{"formula": "bare a-Al2O3", "case": "C atom (bonded to 2 O and C) of intact adsorbed acetic acid, coverage 0.90 per nm²", "xc": "r2SCAN+rVV10", "remark": "one small patch, and a learned potential made the glass; at best metastable, as a reacted form is lower", "shortest bond length C-O [Å]": 1.26, "longest bond length C-O [Å]": 1.29, "bond length C-C [Å]": 1.48, "height above the adsorbate-free surface's top heavy atom [Å]": 1.1}
{"formula": "TS1 for aqueous HF2⁻/NH4⁺ cleavage of the Si-N bond in the silicon nitride cluster Si(NH2)(OH)2-N(SiH3)2", "case": "3 further explicit waters, etchant at 1 mol/L, its parts already together, associative path; at this point: Si-F forms", "xc": "B3LYP-D4/C-PCM", "Si-N distance (bond to the leaving group) [Å]": 1.712, "magnitude of the imaginary frequency [cm-1]": 136, "Si-F distance (forming bond) [Å]": 2.277, "angle between the forming bond and the bond to the leaving group [degrees]": 81}
{"formula": "monoclinic HfO2", "case": "Ir interstitial defect (Ir_i), charge +2, spin 1/2, about Ci symmetry, nucleus: Ir with 4 O at 2.01 to 2.03 Å and 2 Hf at 2.58 Å, part of the defect and with the most spin", "xc": "PBEsol on HSE06 geometries", "remark": "transition-metal guests' couplings missed their lab check; the orbital term is left out, and may be large; the isotropic part lacks core polarization", "axial ¹⁹³Ir hyperfine coupling b (A∥ = a + 2b) [MHz]": 15.9}
{"formula": "HfN", "sg": "Fm-3m", "case": "Ir diffusing by the vacancy mechanism, on N's site, paired with a vacancy of N, rich limits set by the pure elements or spontaneous vacancies, ignoring other compounds", "xc": "PBEsol on r2SCAN geometries", "remark": "the same calculation in r2SCAN missed its lab check; diffusion in real samples may be far faster", "activation energy of diffusion with equilibrium vacancies (Hf-rich) [eV]": 3.38, "activation energy of diffusion with equilibrium vacancies (N-rich) [eV]": 5.28}
{"formula": "wurtzite ZnS alloyed with Cd at 41.7% of the cation sites", "case": "stress-free, one quasi-random Zn28Cd20S48 cell", "xc": "r2SCAN+rVV10", "remark": "not checked against measurements", "static permittivity perpendicular to c (at fixed strain)": 8.53, "static permittivity along c (at fixed strain)": 9.03, "optical permittivity perpendicular to c": 5.45, "optical permittivity along c": 5.56}
{"formula": "RuO2", "sg": "P42/mnm", "case": "bound F–vacancy pair, with the vacancy on the Ru site,, F next to 2 Ru and 2 O, host O displaced off the lattice sites", "xc": "RPBE on rescaled r2SCAN geometries", "remark": "not checked against measurements; run without spin, though r2SCAN would give the crystal moments", "binding energy of interstitial F to the vacancy (positive if they attract, without zero-point energy) [eV]": 1.96, "binding energy of interstitial F to the vacancy (positive if they attract, with zero-point energy from r2SCAN) [eV]": 1.98}
{"formula": "diamond-cubic Ge", "sg": "Fd-3m", "case": "P–vacancy pair (VGe–PGe), in its lowest form at each charge", "xc": "DD-r2SCAN", "relaxation volume (charge 0) [Å³]": -19.6, "slope of the formation energy with tensile biaxial strain in the (001) plane (charge 0, minimum over orientations) [meV/%]": 86, "slope of the formation energy with tensile biaxial strain in the (001) plane (charge 0, maximum over orientations) [meV/%]": 180, "slope of the formation energy with tensile strain under uniaxial stress along [110] (charge 0, minimum over orientations) [meV/%]": 0, "slope of the formation energy with tensile strain under uniaxial stress along [110] (charge 0, maximum over orientations) [meV/%]": 177}
{"formula": "the reaction SiH3Cl* → SiH3* + Cl* on Ru/Si-terminated CsCl-type RuSi(110) precovered with 2.1 tmm per nm²", "case": "0.97 nm² cell, tmm: trimethylenemethane", "xc": "optB88-vdW//rev-vdW-DF2", "remark": "the same calculation in rev-vdW-DF2 missed its lab check on clean surfaces' barriers; it may split as it lands; the barrier may be too high, as the path starts above the reactants' lowest state; the path may rise further; only an estimate, as no saddle converged", "activation barrier from the adsorbed reactant [eV]": 0.55}
{"formula": "TaAl3", "sg": "I4/mmm", "case": "D022 structure, in biaxial tension in (110), equal strains in the plane, free along its normal", "xc": "r2SCAN", "remark": "past the first instability in r2SCAN", "strain energy (at 14% biaxial strain) [meV/atom]": 471.3, "strain energy (at 16% biaxial strain) [meV/atom]": 581.8, "strain energy (at 18% biaxial strain) [meV/atom]": 696.0, "strain energy (at 20% biaxial strain) [meV/atom]": 812.1, "strain energy (at 22% biaxial strain) [meV/atom]": 928.8, "strain energy (at 24% biaxial strain) [meV/atom]": 1045.2}
{"formula": "rutile TiO2", "sg": "P42/mnm", "case": "Co on Ti's site, charge +2, spin 3/2, about Cs symmetry, nucleus: Co with 6 O at 1.81 to 1.91 Å, part of the defect, 1.83 Å from the atom with the most spin", "xc": "r2SCAN on HSE06 geometries", "remark": "transition-metal guests' couplings missed their lab check; a lower, rearranged state exists; the orbital term is left out, and may be large; in a test radical the isotropic part was over 25% off the all-electron value", "isotropic ⁵⁹Co hyperfine coupling a [MHz]": -69.8, "axial ⁵⁹Co hyperfine coupling b (A∥ = a + 2b) [MHz]": -17.8}
{"formula": "zinc-blende CdTe", "sg": "F-43m", "case": "Cr dopant on a Cd site (CrCd)", "xc": "DD-RSH-CAM", "remark": "may be too deep; this method missed its lab check on levels", "zero phonon line (hole capture at charge -1) [eV]": 1.77, "relaxation energy (hole capture at charge -1) [eV]": 0.16, "mean phonon energy (hole capture at charge -1) [meV]": 17, "lower bound on the Huang Rhys factor (hole capture at charge -1)": 9.3, "classical barrier to nonradiative capture (hole capture at charge -1) [eV]": 4.06, "emission peak if radiative (hole capture at charge -1) [eV]": 1.61}
{"formula": "wurtzite GaN", "case": "F dopant on a N site adjacent to a Be dopant on a Ga site (FN–BeGa), charge +1, atom: F with 3 Ga at 2.10 to 2.15 Å and 1 Be at 2.60 Å, part of the defect", "xc": "r2SCAN", "Bader charge of F (ground state) [e]": -0.81}
{"formula": "Janus monolayer Pb2SSe of SnS type with Pb–S in the top sublayer and Pb–Se in the bottom sublayer", "case": "second-lowest form kept from a search in a 2×2 cell, on the polar form's lattice, space group Cmm2", "xc": "r2SCAN+rVV10", "remark": "not checked against measurements; only roughly relaxed, and may have returned to the polar or another known form", "energy relative to the polar form [meV per 4-atom cell]": 3.00, "magnitude of the electrostatic potential step across it [V]": 0.09, "thickness between its outer atomic planes [Å]": 2.84}
{"formula": "a-InGaZnO4 obtained at a quenching rate of 3 K ps⁻¹", "case": "O atom (bonded to 2 Ga and 1 Zn; 3.18 Å from the defect) at an O vacancy with one H 4.4 Å away (charge +1; as H on metal; the missing O was bonded to 2 Ga and 1 Zn; the metals nearest to the vacant site are Ga at 1.8 Å, Ga at 2.0 Å, Zn at 2.7 Å, Zn at 2.9 Å and Zn at 3.2 Å)", "xc": "HSE06 on r2SCAN geometries", "remark": "such values missed their lab check; a learned potential made the glass", "quadrupole coupling C_Q of ¹⁷O [MHz]": 4.75}
{"formula": "indium gallium oxide (amorphous, 1 In per 1 Ga)", "case": "O atom (bonded to 1 In and 2 Ga; 3.72 Å from the defect) at interstitial H (charge +1; as a hydroxyl; nearest metals Ga at 2.4 Å, Ga at 2.4 Å, In at 2.8 Å, In at 2.9 Å and Ga at 3.0 Å)", "xc": "LAK on r2SCAN geometries", "remark": "such values missed their lab check; a learned potential made the glass; includes a lasting rearrangement of the glass", "quadrupole coupling C_Q of ¹⁷O [MHz]": 5.32}
{"formula": "substitutional silicon (Si_Ga) near the interface in an amorphous Al2O3-on-InGaZnO4 stack, both layers amorphous", "case": "0.3 Å into the amorphous InGaZnO4 from interface 2, at a site bonded to 5 O", "xc": "r2SCAN", "remark": "one site in one model; shallow levels aren't counted", "stable charge with the Fermi level at the VBM of amorphous InGaZnO4 [e]": 3, "stable charge with the Fermi level at the CBM of amorphous InGaZnO4 [e]": 1}
{"formula": "β-Ga2O3", "case": "Na dopant on a Ga site (NaGa), octahedral Ga site, neutral, 1e20 defects/cm³, averaged over directions", "xc": "r2SCAN + T-matrix and Boltzmann transport", "remark": "this method missed its lab check; probably a little high, from the phonon mesh; rough, as an atom is too loosely held to be harmonic", "reduction of the lattice thermal conductivity at 300 K [%]": 43, "added thermal resistivity at 300 K [m K/kW]": 41}
{"formula": "vapor-phase conversion of RuH2(PF3)3 and N2O to RuH2(O)(PF3)3 and N2 via oxygen transfer", "xc": "ωB97M-V//ωB97X-D3(BJ)", "Eckart tunneling factor at the highest transition state (100 °C, singlet path)": 1.4, "Eckart tunneling factor at the highest transition state (200 °C, singlet path)": 1.3, "Eckart tunneling factor at the highest transition state (300 °C, singlet path)": 1.2, "Eckart tunneling factor at the highest transition state (400 °C, singlet path)": 1.1}
{"formula": "GaP", "sg": "F-43m", "case": "As on Ga's site at the P core of the 30° Shockley partial, Burgers vector 1/6⟨112⟩, line along ⟨110⟩, glide plane (111), core structure: glide set, with its core atoms paired along the line, one defect per 15.4 Å of line", "xc": "HSE06 on r2SCAN geometries", "remark": "the same calculation in r2SCAN missed its lab check in Si", "binding energy to the dislocation (positive if they attract, Fermi level 0.36 eV above the valence band) [eV]": 0.03, "binding energy to the dislocation (positive if they attract, Fermi level 1.34 eV above the valence band) [eV]": 1.30}
{"formula": "reaction Pt(CH3)2(CO)2* → Pt(CH3)2(CO)* + CO* on Si-terminated PtSi(011) (axes b < a < c) precovered with 5.7 Cl per nm²", "case": "1.58 nm² cell", "xc": "optB88-vdW//rev-vdW-DF2", "remark": "the same calculation in rev-vdW-DF2 missed its lab check on clean surfaces' barriers; it binds differently on the clean surface", "energy of the transition state less that on the clean surface, both relative to the gas [eV]": 1.48}
{"formula": "amorphous InGaZnO_x (In/Ga/Zn molar ratio 2/1/3)", "case": "O atom (bonded to 2 In and 2 Zn; 3.08 Å from the defect) at an O vacancy holding one H (charge -1; as H on metal; the missing O was bonded to 3 In and 1 Zn; nearest metals In at 2.0 Å, In at 2.1 Å, Zn at 2.4 Å, Zn at 3.2 Å and Zn at 3.2 Å)", "xc": "HSE06 on r2SCAN geometries", "remark": "such values missed their lab check; a learned potential made the glass; it may ionize in a larger cell; metals trap two of the electrons, and in HSE06 such forms are almost never as stable as charge +1; includes a lasting rearrangement of the glass; the sign means little, as η is near 1", "quadrupole coupling C_Q of ¹⁷O [MHz]": -3.06}
{"formula": "Ruddlesden-Popper Ca4Zr3O10", "case": "(001) film at +2% biaxial strain, space group Pc, the ideal Ruddlesden-Popper cell's axes a ≤ b, single domain at 0 K and fixed strain", "xc": "LDA", "remark": "not checked against measurements; the Ruddlesden-Popper cell can't hold tilts that may lower it", "mean static permittivity": 27.9, "static permittivity normal to the film": 22.6, "static permittivity along a": 30.5, "static permittivity along b": 30.5, "static permittivity along c": 22.6}
{"formula": "gallium zinc oxide (amorphous, 5 Ga per 1 Zn)", "case": "Ga atom (bonded to 5 O; 2.71 Å from the defect) at interstitial H (charge -1; as a hydroxyl; nearest metals Ga at 2.4 Å, Ga at 2.6 Å, Zn at 2.6 Å, Ga at 2.7 Å and Zn at 2.9 Å)", "xc": "LAK on r2SCAN geometries", "remark": "such values missed their lab check; a learned potential made the glass; metals trap two of the electrons; includes a lasting rearrangement of the glass", "quadrupole coupling C_Q of ⁷¹Ga [MHz]": -25.8}
{"formula": "polar Pca21 ZrO2 containing 12.5 Al atoms per 100 cation sites and 3.12 compensating vacancies per 100 O sites (dopants successively filling adjacent cation sheets normal to [001])", "case": "stress-free, Zr28Al4O62 cell, uniform polarization reversal with oxygen crossing the cation planes, through Pbcm", "xc": "HSE06 on r2SCAN+rVV10 geometries", "remark": "not checked against measurements; the polar phase is strongly distorted", "switching barrier [meV per formula unit]": 119.4}
{"formula": "initial complex formed between InCl3 and HBr in the gas phase before protolytic cleavage to InBrCl2 and HCl", "case": "singlet", "xc": "r2SCAN-D4//ωB97X-D3(BJ)", "remark": "not checked against measurements", "enthalpy at 298 K relative to the separated reactants [kJ/mol]": -34.6}
{"formula": "indium zinc oxide (amorphous, 5 In per 1 Zn)", "case": "H atom (neighbours In at 1.85 Å (which has 3 O); nearest O at 2.65 and 2.69 Å) at an O vacancy holding two H (charge 0; as two H on metals; the missing O was bonded to 3 In; nearest metals In at 1.8 Å, In at 2.3 Å, In at 2.4 Å, In at 3.1 Å and In at 3.3 Å)", "xc": "LAK on r2SCAN geometries", "remark": "such values missed their lab check, which had only other elements; a learned potential made the glass", "quadrupole coupling C_Q of ²H [MHz]": 0.040, "field-gradient asymmetry η": 0.28}
{"formula": "gaseous Se(NH2)(NEt2)⁻", "case": "doublet, anion of: amido(diethylamido)selenium", "xc": "ωB97X-D3(BJ)", "remark": "the ion is at best metastable", "zero-point energy [eV]": 4.406}
{"formula": "wurtzite AlN", "case": "vacant N site adjacent to a Zr dopant on an Al site (VN–ZrAl), charge 0, spin 1, about Cs symmetry", "xc": "r2SCAN on HSE06 geometries", "net spin on all the Al atoms [electrons]": 0.74, "net spin on all the N atoms [electrons]": 0.48, "net spin on all the Zr atoms [electrons]": 0.78}
{"formula": "the intermediate in the aqueous cleavage of the Si-H bond of Si(OH)-H on an edge of a ten-atom cage cut from silicon and capped with H, as on a (100) face (a cluster model of silicon) by NH2O⁻", "case": "3 further explicit waters, etchant at 1 mol/L, associative path; at this point: adduct", "xc": "B3LYP-D4/C-PCM", "Si-H distance (bond to the leaving group) [Å]": 1.501}
{"formula": "β-Si3N4(0001) surface with 6.0 NH2/nm² and 6.0 NH/nm²", "case": "reaction N-GaEt2* + NH3 + NH3 → N-GaEt(NH2)* + C2H6 + NH3 (co-reactant's ligand exchange; following N-H* + GaEt3 → N-GaEt2* + C2H6; the grafted Ga is bonded to one N and one NH2 of the surface), 1.50 nm² cell", "xc": "HSE06-D3(BJ)//r2SCAN+rVV10 with a ωB97M-V cluster correction", "remark": "not checked against measurements; other bonds change too", "reaction energy (from the separated reactants to the separated products) [eV]": -0.38, "desorption energy of both gaseous products [eV]": 0.36}
{"formula": "Mo(C6H6)2* → Mo(C6H6)* + C6H6* on CO/Mo(110) (CO precoverage = 9.1 nm⁻²)", "case": "1.75 nm² cell", "xc": "RPBE//rev-vdW-DF2", "remark": "the barrier may be too high, as the path starts above the reactants' lowest state; the path may rise further; any barrier to entering the layer is left out; only an estimate, as no saddle converged", "energy of the transition state relative to the gas-phase reactant [eV]": 1.88}
{"formula": "the reaction AlH3(N(CH3)3)* → AlH3* + N(CH3)3* on Al/Ir-terminated IrAl(110) precovered with 2.9 CH2CHCH2 per nm²", "case": "1.02 nm² cell", "xc": "rev-vdW-DF2", "remark": "this method missed its lab check on clean surfaces' barriers; the barrier may be far too high, as the path may not begin at the reactant's lowest pose; only an estimate, as no saddle converged", "energy of the transition state relative to the gas-phase reactant [eV]": -2.22, "energy of the transition state less that on the clean surface, both relative to the gas [eV]": 0.55}